Relaxed structures from a DFT study of the etch step (*O)2SiF2 + H(g) → (*O)SiF2• + *OH (H• breaking the Si-O back bond, from the O side; once the site has reacted with 1 HF) on amorphous SiO2 with 4.1 OH per nm²

They can include metastable forms, forms that only their symmetry keeps from distorting, and reference structures, such as a clean host or a free molecule. Many lattices were held, and may come from another functional. Learned potentials proposed many of the starting structures, and made any amorphous part.

A slab (2 F, 13 H, 59 O and 29 Si atoms, net moment 1 μB), relaxed in r2SCAN+rVV10 with the first 34 atoms held:
103
Lattice="12.0481 0 0 -0.1842 12.0409 0 0 0 25" pbc="T T F"
H 6.495 8.504 6
H 1.397 2.37 6.221
H 5.891 4.253 6.189
H 11.44 11.547 6.235
O 0.269 11.591 6.618
O 0.771 2.226 6.933
O 8.161 3.645 7.092
H 10.633 4.226 7.212
Si 6.606 3.958 7.436
Si 6.571 8.685 7.449
Si 0.771 0.764 7.654
O 7.192 10.182 7.744
H 2.94 4.14 7.884
Si 9.444 3.98 8.027
O 5.941 2.668 8.148
O 7.549 7.546 8.092
O 5.076 8.57 8.086
O 2.237 0.405 8.21
O 6.488 5.182 8.481
O 9.145 0.083 8.704
O 11.695 0.874 8.784
O 9.067 5.368 8.81
O 3.884 10.753 8.875
O 9.703 2.679 8.951
Si 7.654 6.183 8.968
Si 7.948 10.878 9.001
Si 3.326 0.06 9.347
Si 10.2 1.178 9.301
Si 4.285 9.267 9.312
O 8.806 9.659 9.647
O 2.968 8.441 9.835
O 6.863 11.426 10.101
O 5.329 9.28 10.562
O 2.308 11.819 10.685
Si 2.951 4.264 9.351
O 2.956 5.863 9.497
Si 5.349 2.516 9.645
O 4.477 1.15 9.658
O 4.324 3.708 10.001
O 1.724 3.563 10.185
O 7.357 6.474 10.526
O 6.605 2.639 10.643
Si 2.861 7.021 10.59
O 10.264 1.035 10.906
Si 9.275 9.534 11.195
O 1.449 6.801 11.358
O 10.822 9.91 11.391
O 4.166 7.031 11.567
Si 1.287 3.241 11.726
Si 7.158 11.562 11.707
O 11.726 3.056 11.79
O 9.01 8.059 11.772
O 9.046 3.148 11.895
Si 4.993 8.399 11.913
Si 10.368 2.2 12.037
Si 7.509 2.573 11.989
Si 7.7 7.122 11.954
O 8.382 10.566 12.072
Si 2.067 0.268 12.158
O 7.761 0.985 12.18
O 2.044 1.895 12.262
O 0.375 11.781 12.337
O 6.438 7.997 12.502
O 1.691 4.525 12.663
Si 11.638 10.421 12.686
Si 1.214 6.077 12.793
O 5.978 11.165 12.753
O 4.026 9.232 12.899
O 8.045 6.032 13.074
O 0.589 9.218 13.084
O 6.691 3.25 13.183
O 2.819 11.6 13.279
O 11.734 6.131 13.358
O 10.411 1.499 13.49
O 2.031 7.045 13.836
H 7.195 3.658 13.911
O 10.638 10.863 13.896
Si 3.448 10.28 13.99
Si 1.289 8.428 14.323
H 7.992 9.817 14.292
Si 6.145 11.036 14.377
Si 10.727 0.317 14.55
Si 8.278 6.128 14.677
O 7.157 9.814 14.781
Si 11.313 6.556 14.891
O 9.732 6.809 14.945
O 2.372 9.472 14.914
O 4.67 10.733 14.95
O 6.894 0.36 15.044
H 0.536 3.314 14.963
O 8.225 4.559 15.1
O 0.083 0.589 15.307
O 0.095 7.915 15.305
H 7.066 7.916 15.334
H 0.348 1.508 15.434
O 7.148 6.958 15.463
O 9.501 0.261 15.605
O 11.7 5.358 15.924
H 8.209 4.261 16.013
Si 8.047 0.649 16.125
F 7.991 2.185 16.491
H 0.348 5.536 16.561
F 7.575 11.911 17.458
